DFT results

Formula, Space group, System, Method, Remark, Result
Hf2TiSe3Te3, P3m1, -, HSE06+D3(BJ), doubtful, density of states within about 0.4 eV of the Fermi level 0.155 states/eV per atom
Te2Se, R3m, "sheet, 1 layer", vdW-DF-C09, doubtful, ionization energy 5.9 eV
HfZrV4, F-43m, "Na substituting for Hf, 1 in 4", HSE06 hybrid DFT, -, substitution energy 1.1 eV
MnPd4, I4/m, "(001) surface, 5.9 Å film", vdW-DF-C09, not the ground state; doubtful: it includes the strain energy of another functional's geometry, surface energy 2.1 J/m2
CoCuSn4, R-3m, "(11-20) surface, 4.4 Å film", r2SCAN meta-GGA, -, surface energy 0.8 J/m2
Cu2SiTe4, I-42m, "I substituting for Te, 12.5% I", r2SCAN+D3(BJ)+SOC, -, density of states within about 0.4 eV of the Fermi level 0.544 states/eV per atom
Mg2CuGa8, Cmmm, "tin atom occupying a gallium lattice site (site 2 of 3), 1 of 24 replaced", mBEEF, -, density of states within about 0.4 eV of the Fermi level 0.345 states/eV per atom
Na2SrO2, P-3m1, -, r2SCAN-L, -, calculated widest gap near the Fermi level 3.049 eV; calculated gap between filled and empty levels 3.049 eV
Fe4Zn3, -, "(001) film, about 10 Å thick ({100} on the underlying cubic axes)", HSE06 hybrid DFT, -, net magnetic moment 1.5 μB/atom
Ti5TaN6, C2/m, "(010) face, d_slab = 13.5 Å", HSE06 hybrid DFT, -, density of states within about 0.2 eV of the Fermi level 0.305 states/eV per atom
BaLaBi, I4/mmm, "(100) face, d_slab = 7.4 Å", DFT (PBEsol), -, surface energy 0.7 J/m2
Mg2RuIn, P63/mmc, -, r2SCAN meta-GGA, -, density of states within about 0.2 eV of the Fermi level 0.518 states/eV per atom
Sn3GeS3Se5, Pm, "tantalum atom occupying a tin lattice site (next to 2 S and 4 Se), 1 of 6 replaced", DFT (PBEsol), doubtful, net spin moment of the cell 0.419 μB; largest spin moment on one atom 0.197 μB
W2B, I4/mcm, "gallium atom occupying a boron lattice site, 1 of 8 replaced", DFT (PBEsol), -, density of states within about 0.4 eV of the Fermi level 0.558 states/eV per atom
NaICl2, R-3m, "neutral Cl vacancy, 28-atom cell", DD-r2SCANH, "doubtful: the run may have ended in a false, metastable or unconverged electronic or spin state", calculated widest gap near the Fermi level 2.544 eV; calculated gap between filled and empty levels 2.544 eV; net spin moment of the cell 1 μB; largest spin moment on one atom 0.572 μB
Ti2TaNbO8, Cm, -, PBEsol+DMFT, -, largest lasting moment of a d shell in the paramagnet 0.550 μB; largest instantaneous moment of a d shell 1.387 μB